First-principles data

| Formula | Case | Theory | Remark | Quadrupole coupling C_Q of ⁷¹Ga [MHz] |
|---|---|---|---|---|
| amorphous In-Ga oxide (In:Ga = 3:1) | Ga atom (bonded to 5 O at 1.89 to 2.00 Å), defect-free, quenched sample 1 | LAK on r2SCAN geometries | such values missed their lab check; a learned potential made the glass; the sign means little, as η is near 1 | 24.6 |
| a-InGaZnO (In:Ga:Zn = 5:1:6) | Ga atom (bonded to 4 O; 3.50 Å from the defect) at an O vacancy holding two H (charge 0; as two H on metals; the missing O was bonded to 3 In; nearest metals In at 2.0 Å, In at 2.4 Å, In at 2.5 Å, In at 2.6 Å and In at 3.1 Å) | HSE06 on r2SCAN geometries | such values missed their lab check; a learned potential made the glass; includes a lasting rearrangement of the glass | 19.0 |